Calculated properties

| Formula | Case | Theory | Remark | Free surface segregation energy of an interstitial solute relative to bulk Ru, solute left in place on cleaving (< 0 when bound) [eV] |
|---|---|---|---|---|
| O at the (21-31) twin boundary in hcp Ru | one solute atom per 0.93 nm² | DFT (r2SCAN) | not checked against measurements; the host has moments that may be an artifact | -4.34 |